First-principles data

| Formula | Symmetry | System | Functional | Remark | Result |
|---|---|---|---|---|---|
| reaction Ir(acac)3* → Ir(CH3C(O)CHC(CH2)O)(acac)2* + H* on Si-terminated IrSi(011) (axes b < a < c) | - | acac: acetylacetonate | rev-vdW-DF2 | the barrier may be too low, as DFT didn't follow the whole path | carbon-hydrogen distance in the activated complex (bond being broken) 1.83 angstrom; abs(ν_imag) at the TS, rigid slab 179 cm^-1; net Bader charge of the adsorbate at the transition state -1.33 e; zero-point energy contribution to the forward activation barrier -0.18 eV |
| baddeleyite-type HfO₂ | - | In–vacancy complex (In_Hf–Va_O), charge +2, spin 1/2, on the O site with 3 Hf at a mean 2.08 Å, about C1 symmetry, nucleus: Hf with 7 O at 2.04 to 2.26 Å, 4.56 Å from the atom with the most spin | DD-PBE0 on HSE06 geometries | - | site spin magnetisation (Voronoi-cell integration) 0.003 electrons |
| model SiOCH: methylated a-SiO₂, 2.8 Si-CH₃ nm⁻², 1.4 OH nm⁻² | - | reaction O-H* + AlCl3 → O-AlCl2* + HCl, lateral cell area 1.45 nm², under 10 Pa of gas | transition-state theory on optB88-vdW//r²SCAN+rVV10 | r2SCAN+rVV10 missed its lab check on sticking probabilities; a lower path may exist; one patch of a glass that a learned potential made; the slab may have a lower form | log10 of the site-normalized net reaction rate in s⁻¹ at 150 °C, with competing channels neglected 4.2; log10 of the site-normalized net reaction rate in s⁻¹ at 250 °C, with competing channels neglected 4.3; log10 of the site-normalized net reaction rate in s⁻¹ at 350 °C, with competing channels neglected 4.2; log10 of the site-normalized net reaction rate in s⁻¹ at 450 °C, with competing channels neglected 4.2 |
| amorphous InGaZnO4 | - | Zn atom (with a share of the trapped electrons; neighbours O at 1.96, 2.01 and 2.12 Å; nearest metal Ga at 2.35 Å; 2.63 Å from the defect) at interstitial H (charge -1; as a hydroxyl; nearest metals Zn at 2.3 Å, Zn at 2.5 Å, Ga at 2.6 Å, Zn at 2.6 Å and Ga at 2.7 Å) | LAK on r²SCAN geometries | such values missed their lab check; a learned potential made the glass; metals trap two of the electrons, and in HSE06 such forms are almost never as stable as charge +1 | nuclear quadrupole coupling constant C_Q of ⁶⁷Zn -25.3 MHz; EFG asymmetry parameter η 0.75 |
| Si | - | substitutional Y dopant (Y_Si), charge 0, spin 1/2, about C1 symmetry, nucleus: Si with 4 Si at 2.34 to 2.36 Å, 5.27 Å from the atom with the most spin | r²SCAN on HSE06 geometries | sensitive to the k-mesh; the isotropic part lacks core polarization | ²⁹Si Fermi contact term -25.1 MHz; silicon-29 dipolar hyperfine coupling constant (A∥ − A_iso)/2 -3.74 MHz |
| wurtzite AlN | P63mc | Ba on Al's site | r²SCAN with HSE06 band edges | a further charge may be stable; this method missed its lab check | upper limit of the stable charge-state range 2 e; lowest stable net charge -1 e |
| 4H-SiC | P6₃mc | vacant C site (Va_C), 4H polytype, charge -1, spin 1/2, on the quasi-cubic site of C, about Cs symmetry, nucleus: Si with 3 C at 1.88 to 1.93 Å, with the most spin, mean of 2 alike | r²SCAN on HSE06 geometries | the isotropic part lacks core polarization | ²⁹Si Fermi contact term -306 MHz; silicon-29 dipolar hyperfine coupling constant (A∥ − A_iso)/2 -28.4 MHz |
| gas-phase reaction of CuCl with N₂H₄ giving the oxidative-addition product Cu(NH₂)₂Cl | - | - | PBE0-D3(BJ)//ωB97X-D3(BJ) | the same calculation in ωB97M-V missed its lab check on transition metals' reaction enthalpies; spin-contaminated | ΔH_rxn at 298 K -27.6 kJ mol⁻¹ |
| amorphous Ga₂O₃ | - | Ga atom (bonded to 6 O; 4.00 Å from the defect) at an O vacancy (charge 0; the missing O was bonded to 3 Ga; nearest metals Ga at 1.4 Å, Ga at 1.5 Å, Ga at 2.3 Å, Ga at 3.2 Å and Ga at 3.6 Å) | LAK on r²SCAN geometries | such values missed their lab check; a learned potential made the glass | quadrupole interaction constant C_Q of the ⁷¹Ga nucleus -18.1 MHz |
| clean Ru(0001) | - | reaction MoO2Cl2 → MoO2Cl* + Cl* at a full inhibitor layer of acetylacetone (enol) (bound by Hacac → C5H7O2* + ½ H2; 2.5 per nm²), lateral cell area 1.57 nm², under 10 Pa of gas | transition-state theory on rev-vdW-DF2//r²SCAN+rVV10 | not checked against measurements; from a constrained structure, not a true saddle; the top may be a constrained point on the way into the layer; with estimated vibrations | log10 of the rate constant from the adsorbed state in s⁻¹ at 400 °C 9.4 |
| gas-phase reaction CrO3 → CrO2 + O | - | - | ωB97M-V//PBE0-D3(BJ) | not checked against measurements; unsure, as CCSD(T) disagrees | bond strength as the dissociation enthalpy at T = 298 K 378.6 kJ mol⁻¹; ΔG (298 K, 1 bar) 333 kJ mol⁻¹; ΔG (500 K, 1 bar) 301 kJ mol⁻¹; ΔG (700 K, 1 bar) 270 kJ mol⁻¹ |